| crystal | system | theory | remark | transport cross section at 100 eV [Å²] | transport cross section at 300 eV [Å²] | transport cross section at 1000 eV [Å²] | transport cross section at 3000 eV [Å²] |
|---|---|---|---|---|---|---|---|
| isolated F⁰–Rh⁰ atom pair | lowest-energy state found, classical scattering from the repulsive branch, as a function of c.m. collision energy | scalar-relativistic LDA | not checked against measurements | 2.73 | 1.66 | 0.865 | 0.403 |